Calculated properties

* RhPuF6 [R-3]: r2SCAN meta-GGA sizes of spin moments (with spin-orbit coupling, Pu) 4.16 μB, net spin moment (with spin-orbit coupling) 4.86 μB per formula unit